Computed values

[r2SCAN] monoclinic Cu2 Hg1 S1 Se3 Si1 [Cm], (001) facet: surface formation energy = 0.3 J/m²
[r2SCAN] K3V3O8 [P-3m1], (0001) surface (remark: may be polar): surface formation energy = 0.6 J/m²
[r2SCAN] cubic Ca3 Ni4 Si4 [I4̄3m], (211) facet, no spin: surface formation energy = 1.4 J/m²
[r2SCAN] trirutile iron(III) tellurate, (211) facet: surface formation energy = 1.2 J/m²